{"formula": "a-InGaZnO₄ at a low density of 5.24 g/cm³", "case": "O atom (bonded to 2 In, 1 Ga and 1 Zn; 3.96 Å from the defect) at interstitial H (charge -1; as a hydroxyl; nearest metals Zn at 2.5 Å, In at 2.7 Å, In at 2.7 Å, Zn at 3.1 Å and In at 3.3 Å)", "xc": "HSE06 on r2SCAN geometries", "remark": "such values missed their lab check; a learned potential made the glass; it may ionize in a larger cell; metals trap two of the electrons, and in HSE06 such forms are almost never as stable as charge +1; includes a lasting rearrangement of the glass", "¹⁷O quadrupolar coupling constant C_Q [MHz]": -1.84}